Computed values

Crystal  Symmetry  Case  Theory  Work function [eV]
CaAuPb  Pnma  (101) surface  r2SCAN meta-GGA  3.27
rock-salt rhodium monohydride (100)  -  -  r2SCAN meta-GGA  4.94
CrB-type SiYb (131)  -  -  r2SCAN+rVV10  3.21
AsGa3Te2 (0001)  #193  -  r2SCAN meta-GGA  5.32
Ca2Th3  P-3m1  (0001) surface  r2SCAN+rVV10  3.23
Ba3IrC  Immm  (001) surface  r2SCAN+rVV10  2.37
Lu2Ru  I4/mcm  (211) surface  DFT (PBE)  2.76
IrLa2Ru (001)  #139  -  r2SCAN+rVV10  2.13
trimolybdenum phosphide (110)  #121  -  DFT (PBE)  4.10
AcIn  Pm-3m  (211) surface  r2SCAN+rVV10  2.95
Sn4Zr5 (10-10)  #193  -  r2SCAN meta-GGA  4.38
AcGaGe  P63/mmc  (11-20) surface  r2SCAN meta-GGA  3.51